First-principles data

Crystal; Space group; System; Method; Single-atom (Einstein) wavenumber (stiffest axis, with all other atoms held) [cm-1]; Single-atom (Einstein) wavenumber (middle axis, with all other atoms held) [cm-1]; Single-atom (Einstein) wavenumber (softest axis, with all other atoms held) [cm-1]
diamond cubic Si; Fd-3m; C on Si's site next to interstitial Cl, charge -1, Cs but nearly C3v symmetry, atom: the defect's C, with 3 Si as neighbours; r2SCAN; 657; 654; 418